Simulation summary

According to optB86b-vdW, Ti2AlC MAX phase (remark: without LO-TO splitting) has a highest zone-center phonon frequency of 651 cm-1. According to HSEsol, NaBrO3 (P213) has a bulk modulus of 31 GPa. Experimentally, it has a bulk modulus of 30.8 GPa (298 K, adiabatic).